Computed values

Within r²SCAN, Mn4 Nb1 Ta1 [#164] is found to have an occupation n_5d per Ta atom of 4.1, a DOS-weighted average of E − EF over occupied Ta 5d states of -2.16 eV, an occupation n_4d per Nb atom of 4.4, a DOS-weighted average of E − EF over occupied Nb 4d states of -2.01 eV, an occupation n_3d per Mn atom of 5.7 and a DOS-weighted average of E − EF over occupied Mn 3d states of -2.83 eV. Al2 Mg1 Rh3 [#164] was studied in r²SCAN, where its occupation n_4d per Rh atom equals 8.6, its DOS-weighted average of E − EF over occupied Rh 4d states equals -2.65 eV, its occupation n_3p per Al atom equals 2.2 and its DOS-weighted average of E − EF over occupied Al 3p states equals -3.80 eV.